When MgSc5Sb6 (space group C2/m) is calculated with r2SCAN+rVV10, the absorptive part of the interband relative permittivity at 3 eV is 14 and the absorptive part of the interband relative permittivity at 5 eV is 7.5.